Computed values

According to a mean-field microkinetic model on r2SCAN+rVV10//rev-vdW-DF2 (worse than guessing on published processes), thermal ALD of Ru on Ru(0001) from Ru(CH2CHCH2)2(cod), then O2, then NH3 (doses: 10 Pa for 2 s then 100 Pa for 10 s then 100 Pa for 10 s, with 5 s purges, cod: 1,5-cyclooctadiene) (remark: this model missed its lab check; the model has no sink for the precursor's carbon, so any that stays limits growth; no growth of Ru, with solid RuO2 favoured; that may be false, as this functional puts deposition too far uphill) has a net Ru growth per cycle (100 °C) of 0.00 atoms/nm² and a net Ru growth per cycle (200 °C) of 0.00 atoms/nm².